Computed values

Within PBEsol on r²SCAN+rVV10 geometries, a freestanding (001)-oriented antipolar Pbca HfO2 thin film with a thickness of 6 cation layers (orientation indexed to a 10.0 × 5.2 × 5.0 Å cell, clean slab, 1 substitutional Ti at Hf sites in each 52 Å² lateral cell, dopants in cation layer 1 from the surface) (remark: the same calculation in r2SCAN+rVV10 missed its lab check) is found to have an energy change on moving Ti from the slab centre to this site (negative if favourable) of -0.982 eV per Ti.